Simulation summary

When neutral titanium on the rhodium site (TiRh) (next to 4 Mg, 6 Rh and 4 Ti) in Rh3Ti2Mg (space group P4/mmm, No. 123) (periodic cell with 24 atoms) is calculated with r2SCAN+SOC, the density of states within about 0.4 eV of the Fermi energy is 0.754 states/eV per atom.
When MoLaO4 (space group C2/c, No. 15) is calculated with PET-OMat-S (machine-learned potential) (remark: without LO-TO splitting), the ω_max(Γ) is 696 cm⁻¹.
When Pd3Co2 (space group R-3m, No. 166) is calculated with PBEsol+DMFT, the max. long-lived d moment (PM state) is 1.496 μB and the largest unscreened (instantaneous) d-shell local moment is 1.902 μB.
We ran r2SCAN+SOC on Cs2KIrF6 (space group Fm-3m) and found that its CBM effective mass is 1.89 m₀.
We ran HSE06 on the (100) surface plane of Sn2Pb3SSe4 (space group I4/mmm, No. 139) (film 6.4 angstroms in thickness) and found that its calculated band gap is 0.0 eV.
When MgCa3C6 (space group Pm, No. 6) is calculated with PBEsol, the B_0 is 70 GPa.
When the (010) surface plane of TlCsTeSe2 (space group C2/m, No. 12) (film 8.1 angstroms in thickness) is calculated with MS1, the EA is 3.5 eV.
When neutral rhodium on the titanium site (RhTi) (next to 7 Rh and 1 Ti) in Rh3Ti4 (space group R-3, No. 148) (28-atom supercell, Rh-rich conditions) is calculated with r2SCAN+D3(BJ)-ATM, the defect formation enthalpy ΔH_f is -1.2 eV.
We ran r2SCAN on a two-dimensional (2D) nanosheet of MoTaS2Se2 (space group P2/m, No. 10) (3-layer) (remark: doubtful) and found that its vacuum work function is 6.0 eV.
We ran r2SCAN on a (10-10) slab of CoScGe (approximately 11 Å thick, indexed in the unit cell of the ordered structure) and found that its vacuum work function is 3.7 eV.
We ran SCAN+rVV10 on a selenium-on-bromine substitution (SeBr) in RbBrCl2 (space group P63/mmc, No. 194) (1 out of 8) and found that its cell spin magnetic moment is 1 μB and its largest on-site spin moment is 0.509 μB.
When the (11-20) surface plane of Ti2MgC (space group R-3m, No. 166) (film 4.6 angstroms in thickness) is calculated with AM05, the density of states within about 0.2 eV of the Fermi energy is 1.117 states/eV per atom.